Calculated properties

- SrGd2O4 [Pnma]: HSE06, on the structure from r2SCAN electronic permittivity in HSE06 3.86
- orthorhombic perovskite GaSmO₃: r2SCAN+rVV10 (remark: 4f moments left out) net moment 0.00 μB per atom
- Zr₅Te₆ (112̄1) surface [P3̄m1]: r²SCAN work function 4.03 eV
- In₄CdAs₄Se [R3m]: r2SCAN+rVV10 lattice thermal conductivity along a at 300 K by the Boltzmann equation in r2SCAN 10.49 W/(m K), lattice thermal conductivity along b at 300 K by the Boltzmann equation in r2SCAN 10.49 W/(m K), lattice thermal conductivity along c at 300 K by the Boltzmann equation in r2SCAN 7.99 W/(m K), free path beyond which half of the heat is carried at 300 K by the Boltzmann equation in r2SCAN 172.2 nm, mean lattice thermal conductivity with one isotope of each element at 300 K by the Boltzmann equation in r2SCAN 9.72 W/(m K), share of the heat-carrying phonons' scattering that is by four-phonon collisions at 300 K by the Boltzmann equation in r2SCAN 24.0 %